Computed values

1. Fe3Ir13(101) slab (Amm2, orthorhombic): DFT (r2SCAN) specific surface energy 2.9 J/m2
2. Rb2LiGaF6 (Fm-3m), (111) surface: HSE06, as a correction to r2SCAN ionization energy of the lowest-energy surface (HSE06) 8.54 eV, HSE06 electron affinity -0.31 eV
3. Y5Al2O2 (Imma, orthorhombic): DFT (r2SCAN) (remark: with most of the surface rearranged) elongation of the crystal's equilibrium form 1.05, particle flatness (Wulff model) 1.029, fractional area of the dominant set of symmetry-equivalent faces on the Wulff polyhedron 30 %, average surface energy γ_avg of the Wulff particle 1.01 J/m2, 5 nm particle formation energy -1.376 eV atom⁻¹, particle sphericity from the Wulff construction 0.95
4. HgGa2Te4 (I-42m, tetragonal): r2SCAN+rVV10 enthalpy of formation -0.3 eV atom⁻¹
5. InRu2O6 (P-3m1, trigonal): DFT (r2SCAN) maximum on-site magnetic moment 0.64 μ_B, magnetization 0.00 T, absolute DOS spin polarization at E_F 0.00 %, magnetic energy difference ΔE = E_other − E_FM (lowest-energy other order) -52 meV per magnetic atom
6. La3O3Se (R-3, rhombohedral): DFT (r2SCAN) volume per atom 22 A^3/atom
7. Hf5ZrC4 (C2/m, monoclinic), O_i: DFT (r2SCAN) binding energy E_b of one inserted O atom 6.31 eV, ΔV_rel(O_i) -1.6 Å³, net cell magnetic moment change ΔM for one added O atom 0.00 μ_B
8. HgGa2Se2 (R-3m, rhombohedral): optB86b-vdW mass density 6.09 g/cm³, E_hull (compound itself excluded from the hull) 31 meV per atom
9. La2Pt7Al12 (P-6, hexagonal): RPBE (remark: +0.36 eV on another face) *CH3 adsorption energy ΔE from RPBE 0.15 eV
10. Na6SrBr8 (Fm-3m, cubic): r2SCAN+rVV10 enthalpy of formation -1.9 eV atom⁻¹
11. ScHfCN (R3m, rhombohedral): DFT (r2SCAN) enthalpy of formation -1.5 eV atom⁻¹
12. Na3LiHf2S6 (C2/m), V on Hf's site: the study of a defect in HSE06 (with r2SCAN's lattice and size correction) E_C − E_D (HSE06) 2.74 eV, acceptor transition level of the defect above the valence band maximum (HSE06) 0.93 eV, HSE06 depth of the defect's deepest level from the nearer band edge 1.05 eV
13. Mg2Ag5Ga3(101) slab (C2/c, monoclinic): DFT (r2SCAN) specific surface energy 0.8 J/m2
14. Zn8CrTa7O28 (P1, triclinic): hybrid DFT (HSE06) calculated band gap 2.8 eV
15. Hg8Zn3MnSe12 (P1, triclinic): r2SCAN+rVV10 magnetic moment per atom 0.0 μB per atom
16. LaGdO2(0001) slab (R-3m, rhombohedral), slab: large: the study of adsorption in HSE06 (starting from r2SCAN's structures) energy of adsorption of CO from the Heyd–Scuseria–Ernzerhof (HSE06) functional -2.45 eV
17. Ag2MgSiSe4 (Pc): DFT (r2SCAN) B_0 51 GPa
18. La4Ir6O19 (I23, cubic): DFT (r2SCAN) (remark: the magnetic order is undecided) magnetic moment per atom 0.0 μB per atom
19. Ba3IrO5 (P4/mmm, tetragonal): DFT (r2SCAN) enthalpy of formation -2.3 eV atom⁻¹
20. BaSr3O4(100) slab (Pm-3m, cubic): DFT (r2SCAN) specific surface energy 0.5 J/m2
21. Cd2Ge2As3P (C2), (100) surface: r2SCAN+rVV10 specific surface energy 0.8 J/m2
22. PdPt2Sb2 (R-3m): r2SCAN+rVV10 enthalpy of formation -0.4 eV atom⁻¹
23. Mn5Fe(010) slab (Cmmm, orthorhombic): DFT (r2SCAN) (remark: on (010), with the saddle 0.13 eV below the gas) dissociative adsorption barrier of gas-phase H2O (r2SCAN) 0.00 eV
24. Ta5Si3N (P63/mcm), dilute Cu solute: DFT (r2SCAN) enthalpy of solution of Cu 0.45 eV, solution energy of Cu referenced to its chemical potential at saturation 0.58 eV, change in crystal volume on incorporating a single copper impurity -0.2 Å³, enthalpy of solution at saturation relative to that from the pure element 0.13 eV
25. fcc Ir (Fm-3m, cubic): r2SCAN+rVV10 magnetic moment per atom 0.0 μB per atom
26. Ba3Ta4NbO15 (P4/mbm, tetragonal): DFT (r2SCAN) shear modulus 106 GPa, elastic modulus 268 GPa
27. Zn2HfO4 (C2/m, monoclinic): DFT (r2SCAN) enthalpy of formation -2.5 eV atom⁻¹
28. Y6Pd2C (C2/m, monoclinic): hybrid DFT (HSE06) calculated band gap 0.0 eV
29. BaLa8CoSi6O26 (P3, trigonal), Br_i: r2SCAN+U ΔV_rel(Br_i) 21.0 Å³, net cell magnetic moment change ΔM for one added Br atom -1 μ_B
30. 4H-ZnS (P63mc), interstitial Cd: the study of a defect in DD-RSH-CAM (with r2SCAN's lattice and size correction) donor ionisation energy E_C − E_D calculated with DD-RSH-CAM 0.91 eV, deepest defect level from the nearest band edge (DD-RSH-CAM) 1.22 eV
31. La4Al3O10 (I4/mmm, tetragonal): r2SCAN+rVV10 B_0 200 GPa
32. Co2Rh3 (R-3m, rhombohedral): DFT (r2SCAN) mass density 11.02 g/cm³, E_hull (compound itself excluded from the hull) 60 meV per atom, cohesion energy 5.12 eV atom⁻¹, N(E_F) 0.95 per eV per atom